Compound & Case & Method & Interatomic Cl-Si distance in the activated complex (bond made by the reaction) [Å] & Interatomic Si-F distance in the activated complex (bond made by the reaction) [Å] & Silicon-chlorine distance in the transition-state geometry, for the bond that breaks [Å] & Fluorine-silicon distance in the transition-state geometry, for the bond that breaks [Å] & Lower-bound estimate of the imaginary harmonic frequency at the transition state [cm-1] \\
\hline
SiO$_{2}$(101) (α-cristobalite) with 4.9 F nm⁻² & ligand transfer F* + SiCl3(CH3) → Cl* + SiFCl2(CH3), which hands Cl to a top Si atom (originally bonded to 3 O and 1 F), 1.63 nm² supercell & r2SCAN+rVV10 & 2.39 & 1.89 & 2.43 & 1.75 & 117 \\